DFT results

compound & space group & case & method & remark & result \\
\hline
Ru(0001) surface with a 1/4 ML p(2×2) oxygen adlayer in hcp hollow sites & - & C atom (bonded to 3 H and N; C-N 1.46 Å; one of 4 alike) of intact adsorbed HfCp(NMe2)3, coverage 0.99 per nm² & PBEsol ΔSCF on r2SCAN+rVV10 geometries & not checked against measurements & core-level C 1s binding-energy shift (relative to C bonded to 3 H and N in gaseous HfCp(NMe2)3, after adding the adsorbate-free surface's work function) -0.20 eV \\
a-Si:H with 10 at.% H (H₁₂Si₁₀₈ model) & - & one NO molecule, at one cell's bottleneck, centred 1.35 Å from the nearest atom of the undisturbed glass, closest contact O to H 2.09 Å & r2SCAN on r2SCAN+rVV10 geometries & not checked against measurements; a learned potential made the glass; the search can miss sites where the gas takes an electron or reacts; for the intact gas, which may also react with the glass; the gas reacts beyond the saddle & barrier to permeation (highest point of the easiest path through the glass, relative to the free gas) 1.45 eV; barrier to diffusion (highest point of the easiest path through the glass, relative to the lowest site) 1.34 eV \\
HfO2 & Pca21 & vacancy of O next to a vacancy of O, charge -1, spin 1/2, on the O site with 4 Hf at a mean 2.18 Å and the O site with 4 Hf at a mean 2.18 Å, about C1 symmetry, nucleus: Hf with 6 O at 2.04 to 2.23 Å, 3.84 Å from the atom with the most spin & r2SCAN on HSE06 geometries & hardly checked against measurements for such a metal; this charge is never the stable one; the electron may be partly the host's own; the orbital term is left out, and may be large; the isotropic part lacks core polarization & isotropic ¹⁷⁷Hf hyperfine coupling a 69.1 MHz; axial ¹⁷⁷Hf hyperfine coupling b (A∥ = a + 2b) 5.36 MHz \\
clean W(110) & - & O atom (in CO; bonded to C) of reacted Mo(CO)6 (split into C5MoO5 (on W) and CO (on W)), coverage 0.88 per nm² & PBEsol ΔSCF on r2SCAN+rVV10 geometries & not checked against measurements; other products may be lower & core-level O 1s binding-energy shift (relative to O bonded to C in gaseous hexacarbonylmolybdenum, after adding the adsorbate-free surface's work function) -3.82 eV \\
amorphous mixed oxide of indium, gallium and zinc in the atomic proportions 5:1:3 & - & O atom (bonded to 4 In; 2.89 Å from the defect) at an O vacancy holding one H (charge +1; as H on metal; the missing O was bonded to 2 In and 1 Zn; nearest metals In at 2.1 Å, In at 2.1 Å, Zn at 2.2 Å, In at 3.2 Å and Zn at 3.2 Å) & HSE06 on r2SCAN geometries & such values missed their lab check; a learned potential made the glass & quadrupole coupling C_Q of ¹⁷O -2.64 MHz \\
CCCC(ads) → 2 C2(ads) on CoSi(100) with Co/Si termination & - & - & RPBE//rev-vdW-DF2 & not checked against measurements & reaction energy (each species adsorbed separately) -0.04 eV \\
HfCl₄ adsorbed on low-cristobalite SiO₂(101) with a surface Si–CH₃ density of 4.9 nm⁻² & - & coverage 0.61 per nm², intact & HSE06-D3//r2SCAN+rVV10 & not checked against measurements & adsorption energy (negative if bound) -0.44 eV \\
amorphous In-Ga-Zn oxide (In:Ga:Zn = 3:1:2) & - & O atom (bonded to 3 In at 2.11 to 2.15 Å), defect-free, quenched sample 4 & HSE06 on r2SCAN geometries & such values missed their lab check; a learned potential made the glass & quadrupole coupling C_Q of ¹⁷O 5.55 MHz \\
free-standing (112) slab of tetragonal (P42/nmc) Hf₀.₅Zr₀.₅O₂ with 3 cation layers & - & indexed on a 3.6 × 3.6 × 5.2 Å cell, Hf and Zr in alternate planes, bare, held to its symmetry & r2SCAN on r2SCAN+rVV10 geometries & not checked against measurements; keeps its phase only while its symmetry is held & surface energy (mean of both faces) 1.9 J/m²; energy relative to the bulk monoclinic (P21/c) phase 1554.4 meV per cation; magnitude of the difference between its faces' vacuum levels 0.00 eV \\
asymmetric (1 2̄ 4)/(1̄ 0 1) GB (θ = 78°) in TiSi with the FeB structure & - & - & r2SCAN + Landauer transport & this method missed its lab check on pure metals' clean boundaries; a lower structure may exist & specific resistance 6.93 fΩ m²; mean electron reflection probability (incident from the (1 -2 4) grain) 62.9 %; mean electron reflection probability (incident from the (-1 0 1) grain) 61.9 %; Landauer conductance per area 0.09006 ×10¹⁵ S/m² \\
an O vacancy in amorphous In-Ga-Zn oxide (In:Ga:Zn = 1:2:1) & - & mean over 3 sites with 3 Ga around the O site & HSE06 & a learned potential made the glass; not checked against measurements; the RPA puts such levels lower in energy & transition level below conduction band (+2/0) 0.30 eV; transition level below conduction band (+2/0, after any downhill hop at each charge) -0.05 eV; transition level below conduction band (+2/0, with both charges kept at one site) 0.30 eV \\
gaseous TeBr⁻ & - & anion of: tellurium monobromide & ωB97M-V//ωB97X-D3(BJ) & - & ground-state spin multiplicity 1 \\